First-principles data

With HSE06 hybrid DFT, we obtain for cubic NiCuTe (F4̄3m) (-1% (001) biaxial strain) a cell volume per atom of 16 Å³ per atom.

Calculations on orthorhombic Cs₂ZnCl₂F₃ (Cmmm) with HSE06 hybrid DFT (remark: doubtful: the cell and its end members may not have kept one structure) yield a Cs₂ZnF₅–Cs₂ZnCl₅ mixing energy (P4/mmm endmembers as reference) of -79.86 meV/atom.

Calculations on Sn3SiGe4 (Pmm2) (at 3 GPa) with DFT (PBEsol) yield a DOS within ~0.2 eV of E_F of 0.072 states/eV per atom.

Calculations on tetragonal ZrRhPtIn (I4̄m2) with PET-OMat-S (machine-learned potential) yield a B_0 of 161 GPa.

With HSE06 hybrid DFT, we obtain for tetragonal Rh₄Co (I4/m) a DOS within ~0.2 eV of E_F of 0.697 states/eV per atom, a near-E_F spin polarization of 4.28 % and a highest spin magnetic moment among all atomic sites of 2.539 μB.

With HSE06 hybrid DFT, we obtain for orthorhombic InAsO₄ (indium orthoarsenate) (Cmmm) a theoretical electronic band gap of 2.1 eV.

Calculations on MgCd2ZnSe4 (Pm) (at 2 GPa) with DFT (PBEsol) (remark: doubtful) yield a static relative permittivity of 9.

With HSE06 hybrid DFT, we obtain for monoclinic InAlGa₂Se₆ (Cm) a cell volume per atom of 24 Å³ per atom.